Formula & Space group & System & Theory & Remark & E_f [eV per atom] & experiment \\
\hline
InBN2 & No. 160 & - & PET-OMat-S (machine-learned potential) & - & 0.13 & - \\
In5P3As2 & No. 160 & - & PBEsol+D3(BJ) & - & -0.14 & - \\
ZrTiO4 & No. 65 & - & PBEsol & doubtful: it includes the strain energy of another functional's geometry & -3.35 & ZrTiO4 (Pbcn): formation enthalpy = -3.4964 eV/atom (298 K) \\
YCl3 & - & sheet & PBE & - & -2.42 & - \\
CuIn & No. 221 & - & PBE & - & 0.13 & - \\
CaZnO2 & No. 187 & - & MACE-MPA-0 (machine-learned potential) & - & -2.17 & - \\
Ca2CdSb & No. 38 & - & PET-OMAD-S (machine-learned potential) & - & -0.71 & - \\
SrMgHfPbO6 & No. 25 & - & SevenNet-0+D3(BJ) (machine-learned potential) & - & -2.37 & - \\
LaYNi2S6 & No. 123 & - & PBE & - & -0.94 & - \\
Pt2ReGa & Fm-3m & - & WC & - & 0.18 & - \\
RuCo2NiSi8 & P4/mmm & - & RPBE & - & -0.33 & - \\
NaVSeS & P-6m2 & - & PET-OMAD-S+D3(BJ) (machine-learned potential) & - & -1.09 & - \\